Calculated properties

The Si_Zr-H_i associate in monoclinic ZrO2 (charge +1, C1 symmetry, local vibrational mode: the 2nd highest of 6, a bend or wag of H across its bond to O) was studied in PBEsol at r2SCAN's lattice, where its harmonic wavenumber equals 1070 cm-1.
Within HSE06 on r2SCAN geometries, an O atom (bonded to 1 In, 1 Ga and 1 Zn; 3.44 Å from the defect) at an O vacancy holding one H (charge -1; as H on metal; the missing O was bonded to 1 In, 1 Ga and 1 Zn; nearest metals Ga at 2.1 Å, Zn at 2.3 Å, Zn at 3.1 Å, In at 3.4 Å and Zn at 3.5 Å) in amorphous In-Ga-Zn-O (In:Ga:Zn = 1:3:6) (remark: such values missed their lab check; a learned potential made the glass; it may ionize in a larger cell; metals trap two of the electrons, and in HSE06 such forms are almost never as stable as charge +1) is found to have a quadrupole coupling C_Q of ¹⁷O of 5.54 MHz.
Within DFT-r2SCAN, an O atom (neighbours Ga at 1.80 Å (which has 4 O), In at 2.13 Å (5 O), In at 2.15 Å (5 O); 3.21 Å from the defect) at an O vacancy (charge +1; the missing O was bonded to 3 In and 1 Zn; nearest metals Zn at 1.8 Å, In at 2.1 Å, In at 2.2 Å, In at 2.8 Å and Zn at 3.0 Å) in amorphous In-Ga-Zn-O (In:Ga:Zn = 5:1:3) (remark: a learned potential made the glass; it may ionize in a larger cell; this form is never the stable one in HSE06) is found to have a net s spin on the atom (in its PAW sphere) of 0.007 electrons and a net p spin on the atom (in its PAW sphere) of 0.027 electrons.
the gas-phase dissociative electron attachment e⁻ + GeMe2(SiH3) → GeMe2⁻ + SiH3 was studied in r2SCAN-D4//ωB97X-D3(BJ) (remark: not checked against measurements), where its thermochemical threshold energy at 0 K equals 1.30 eV.
Within rev-vdW-DF2, the band of the symmetric N-H stretch of weakly hydrogen-bonded NH2 bonded to Si (the lower in wavenumber of 2 such; 2 modes per cell) at the reacting site after the step N-H* + MoCl5 → N-MoCl4* + HCl on β-Si3N4(0001) with 6.0 NH2/nm² and 6.0 NH/nm² (1.5 nm² surface cell) (remark: not checked against measurements; the product may have lower forms) is found to have an infrared intensity (per cell, field normal to the surface) of 55 km/mol.
gaseous TaO (name: tantalum monoxide) was studied in ωB97M-V//ωB97X-D3(BJ), where its Ta 6s share of the orbital emptied by vertical ionization equals 86 %, its Ta 5d share of the orbital emptied by vertical ionization equals 9 %, its share of the orbital emptied by vertical ionization that lies outside the free atoms' occupied shells equals 4 % and its root-mean-square radius of the orbital emptied by vertical ionization equals 1.8 Å.
O-vacancy defect near the interface of an amorphous Al2O3 film on amorphous InGaZnO4 (at a depth of 0.7 Å in amorphous InGaZnO4 from interface 2, with 1 Al, 1 Ga and 1 In nearest neighbors, EF = E_VBM of a-InGaZnO4, relative to molecular O2) was studied in DFT-r2SCAN (remark: one site in one model; not converged with the cell's size; a lower structure may be missing; not checked against measurements), where its formation energy (charge +2) equals 0.86 eV.
Within HSE06-D3(BJ)//r2SCAN+rVV10 with a CCSD(T) cluster correction, the reaction O-SiH2(NEt2)* + NH2 → O-SiH2(NEtCHMe)* + NH3 (hydrogen abstraction by a radical; following O-H* + SiH2(NEt2)2 → O-SiH2(NEt2)* + HNEt2; the grafted Si is bonded to one O of the surface) on hydroxylated α-cristobalite SiO2(101) (single silanols, 4.9 OH/nm²) (cell area 1.63 nm²) (remark: not checked against measurements) is found to have a reaction energy (from the separated reactants to the separated products) of -0.57 eV, a reaction energy (from the separated reactants to the adsorbed products, before desorption) of -0.70 eV and a desorption energy of the gaseous product of 0.13 eV.
C impurity at the bcc-Mo Σ13(431)[-111] STGB (lowest-energy site, one solute atom per 1.01 nm²) was studied in DFT-r2SCAN, where its shortest C-Mo distance from the solute equals 2.11 Å, its Bader charge of the C solute equals -1.47 e and its Voronoi volume of the C solute equals 10.9 Å³.
Within r2SCAN+rVV10, tellurium-alloyed rutile TiO2 containing 1 Te in place of Ti per 8 formula units (stress-free, space group Cm, the ideal rutile cell's axes a ≤ b) (remark: not checked against measurements; functionals disagree on whether it's polar; undoped rutile TiO2 comes out much too soft; includes local shifts around the defects) is found to have a mean polar displacement of Ti along a of 0.004 Å, a mean polar displacement of Ti along b of 0.004 Å and a mean polar displacement of Ti along c of 0.008 Å.
Within DFT-HSE06, an O vacancy with added 2 F near the interface of amorphous Al2O3 on amorphous SiO2 (0.6 Å into the amorphous Al2O3 from interface 1) (remark: one site in one model) is found to have a net spin moment (charge state 0) of 0.00 μB.
the gas-phase dissociative ionization e⁻ + Mo(CO)5(CNMe) → Mo(CO)5 + CNMe⁺ + 2 e⁻ (CNMe: methyl isocyanide) was studied in r2SCAN-D4//ωB97X-D3(BJ) (remark: not checked against measurements), where its thermochemical threshold energy at 0 K equals 12.98 eV.
Within ωB97M-V//ωB97X-D3(BJ), gaseous AlCl3(CO) (name: carbonyltrichloroaluminium) is found to have a C 2p share of the extra electron's orbital in the relaxed anion of 56 %, a O 2p share of the extra electron's orbital in the relaxed anion of 27 %, a Cl 3p share of the extra electron's orbital in the relaxed anion of 6 %, a share of the extra electron's orbital in the relaxed anion that lies outside the free atoms' occupied shells of 6 % and a root-mean-square radius of the extra electron's orbital in the relaxed anion of 1.6 Å.
A Zn atom (bonded to 4 O at 1.94 to 2.01 Å) in amorphous In-Ga-Zn-O (In:Ga:Zn = 3:1:2) (pristine, quenched model 2) was studied in HSE06 on r2SCAN geometries (remark: such values missed their lab check; a learned potential made the glass), where its quadrupole coupling C_Q of ⁶⁷Zn equals 14.1 MHz.
Within PBEsol on HSE06 geometries, As_Al in α-Al2O3 (charge -1, spin 1/2, about C3 symmetry, nucleus: O with 4 Al at 1.87 to 1.99 Å, 2.9 Å from the atom with the most spin, mean of 3 alike) is found to have an isotropic ¹⁷O hyperfine coupling a of -22.6 MHz, an axial ¹⁷O hyperfine coupling b (A∥ = a + 2b) of -3.65 MHz, a quadrupole coupling eQVzz/h of ¹⁷O of 2.12 MHz and a net spin on the atom (in its Voronoi cell) of 0.037 electrons.
Within PBE0-D3(BJ)//ωB97X-D3(BJ), dissociative electron ionization of gaseous (NbF5)2 to NbF5⁺, neutral NbF5 and 2 electrons (remark: not checked against measurements) is found to have a thermochemical threshold energy at 0 K of 13.93 eV.
the vapor-phase elimination of atomic Cl from SnHCl2 to give SnHCl was studied in CCSD(T)//ωB97X-D3(BJ) (remark: not checked against measurements), where its bond dissociation energy at 0 K equals 2.38 eV.
The band of the symmetric Mo-O stretch of O bonded to Mo (one mode per cell) at the reacting site after the step Si-H* + MoO2Cl2 → Si-MoO2Cl* + HCl on H-passivated Si0.5Ge0.5(100)-2×1 surface with one H atom per dimer atom (1.2 nm² surface cell) was studied in DFT-PBEsol (remark: not checked against measurements; one random arrangement of the alloy; the product may have lower forms; rough, from few k-points), where its infrared intensity (per cell, summed over both in-plane directions) equals 110 km/mol.
Within DFT (LDA), the perovskite compound PbHfO3 (fully relaxed, R3c, pseudocubic setting, a ≤ b ≤ c) (remark: not checked against measurements) is found to have a mean polar displacement of Hf along a of 0.101 Å, a mean polar displacement of Hf along b of 0.101 Å and a mean polar displacement of Hf along c of 0.101 Å.
tetragonal (P42/nmc) Hf0.5Zr0.5O2 co-doped with Al on 3.12% and Ga on 3.12% of the cation sites, with compensating vacancies on 1.56% of the O sites (0 GPa, Hf15Zr15AlGaO63 quasirandom supercell, single configuration) was studied in HSE06 on r2SCAN+rVV10 geometries (remark: not checked against measurements), where its highest filled level relative to the polar Pca21 phase's (aligned at the anions) equals -0.14 eV and its lowest empty level relative to the polar Pca21 phase's (aligned at the anions) equals 0.51 eV.
V_N near the Si3N4/GaN interface on the polar faces of GaN (3.3 Å into the GaN from interface 2 (N-face (000-1) GaN against Si3N4), site bonded to 4 Ga) was studied in DFT-HSE06 (remark: one site in one model), where its net spin moment (charge state 0) equals 1 μB, its shortest distance across the vacancy, Ga-Ga (charge state 0) equals 2.97 Å and its largest Hirshfeld spin of one atom, on Ga (charge state 0) equals 0.28 μB.
Within r2SCAN + spin-orbit coupling, tetragonal Hf2Ni (space group I4/mcm, No. 140) (r²SCAN geometry) is found to have a ballistic conductance per area (across the (001) plane) of 0.218 ×10¹⁵ S/m², a ballistic conductance per area (across the (100) plane) of 0.183 ×10¹⁵ S/m², a ballistic conductance per area (across the (110) plane) of 0.172 ×10¹⁵ S/m², a ballistic conductance per area (across the (101) plane) of 0.209 ×10¹⁵ S/m² and a ballistic conductance per area (across the (111) plane) of 0.200 ×10¹⁵ S/m².
Within rev-vdW-DF2//r2SCAN+rVV10, the reaction Al (adatom) + Si (top layer) → Al (top layer) + Si (adatom) (an adatom's exchange into the top layer) on clean Si(001)-2×1, strained by −1.5% in its plane (2.29 nm² cell) (remark: not checked against measurements; a lower path may exist) is found to have an activation barrier of 1.49 eV and a reverse barrier (from an intermediate) of 1.05 eV.
Within ωB97M-V//r2SCAN+rVV10, the reaction Ga* + 3 F* + 3 CH3SH(g) → Ga vacancy + Ga(SCH3)3(g) + 3 HF(g) at a top Ga atom (originally bonded to 3 F and 2 O) on fluorinated β-phase Ga2O3(010) with 11.6 F per square nanometre (1.37 nm² supercell) (remark: r2SCAN+rVV10 missed its lab check on which materials etch; the surface is metastable, as it has a lower form) is found to have an overall reaction energy per atom removed of 4.47 eV.
The 11 non-hydroxyl O atoms (those within 4 Å of the defect) at interstitial H (charge -1; as a hydroxyl; nearest metals Zn at 2.2 Å, Zn at 2.4 Å, In at 2.8 Å, Ga at 2.9 Å and Zn at 3.1 Å) in amorphous InGaZnO4 was studied in DFT-r2SCAN (remark: not checked against measurements; a learned potential made the glass; metals trap two of the electrons, and in HSE06 such forms are almost never as stable as charge +1; includes a lasting rearrangement of the glass; without the cell's charged background, about 0.2 eV higher per unit of positive charge), where its mean initial-state O 1s binding-energy shift (relative to the same atoms without the defect) equals -0.09 eV.
Ga_W defect in a free-standing 2H-WS2 monolayer was studied in r2SCAN+rVV10 (remark: a lower bound, as the guest's own compounds aren't counted; not checked against measurements), where its formation energy when neutral (W-rich, with Ga from solid Ga) equals 4.61 eV and its formation energy when neutral (S-rich, with Ga from solid Ga) equals 2.06 eV.
the process RhOBr2(g) + e⁻ → RhOBr(g) + Br⁺(g) + 2e⁻ was studied in PBE0-D3(BJ)//ωB97X-D3(BJ) (remark: not checked against measurements), where its thermochemical threshold energy at 0 K equals 14.20 eV.
Within a collision-limit estimate on r2SCAN-D4//PBE0-D3(BJ), the gas-phase reaction SnH2(AsH3) → SnH2 + AsH3 (remark: not checked against measurements) is found to have a log10 of an upper bound on the high-pressure rate constant in s⁻¹ (200 °C) of 9.5, a log10 of an upper bound on the high-pressure rate constant in s⁻¹ (300 °C) of 10.6 and a log10 of an upper bound on the high-pressure rate constant in s⁻¹ (400 °C) of 11.4.
O_i in a-In-Ga-O (In:Ga = 1:1) (peroxide-type site, coordination in charge state 0: O_a (Ga 1.91 Å, In 2.34 Å), O_b (In 2.13 Å, In 2.28 Å)) was studied in HSE06 (relaxed in HSE06) (remark: a learned potential made the glass; not checked against measurements, and a related check on crystals missed; one site in one model; includes a lasting rearrangement of the glass), where its transition level below conduction band (0/-1) equals 0.99 eV, its transition level below conduction band (-1/-2) equals 1.48 eV, its transition level above valence band (0/-2) equals 1.60 eV, its transition level above valence band (0/-1) equals 1.84 eV and its transition level above valence band (-1/-2) equals 1.36 eV.
A C atom (bonded to 2 F and C, and to Si of the surface; one of 2 alike) of intact adsorbed hexafluorobutadiene on bare Si(100) p(2×2) surface with tilted dimers (θ = 0.85 nm⁻²) was studied in PBEsol ΔSCF on r2SCAN+rVV10 geometries (remark: not checked against measurements), where its core-level C 1s binding-energy shift (relative to C bonded to 2 F and C in gaseous C4F6) equals -2.96 eV.
orthorhombic Sr3Tl5 (space group Cmcm, No. 63) (r2SCAN-optimized geometry with lattice parameters b < a < c) was studied in DFT-PBEsol, where its product ρλ of resistivity and mean free path (constant mean free path, along a) equals 31.5 ×10⁻¹⁶ Ω m², its product ρλ of resistivity and mean free path (constant mean free path, along b) equals 32.0 ×10⁻¹⁶ Ω m², its product ρλ of resistivity and mean free path (constant mean free path, along c) equals 24.6 ×10⁻¹⁶ Ω m² and its product ρλ of resistivity and mean free path (constant mean free path, from the conductivity's mean over directions) equals 28.9 ×10⁻¹⁶ Ω m².
Within PBE0-D3(BJ), the gas-phase reaction Mo(tBu)F5 → MoF5 + tBu is found to have a bond dissociation enthalpy at 298 K of 85.5 kJ/mol and a reaction entropy at 298 K and 1 bar of 213 J/(mol K).